Computed values

Calculations on Ti6O (P-31c) with rev-vdW-DF2 yield a shortest O-Ti distance of 2.083 Å and a shortest Ti-Ti distance of 2.809 Å. Calculations on an O$_{\mathrm{i}}$ center in titanium nitride (TiN) (Fm$\bar{3}$m, no. 225) (ground-state configuration, O adjacent to 4 Ti and 4 N) with r²SCAN yield a shortest O-Ti distance of 1.90 Å, a shortest O-N distance of 2.15 Å and a distance of O from the nearest ideal N site of 1.83 Å.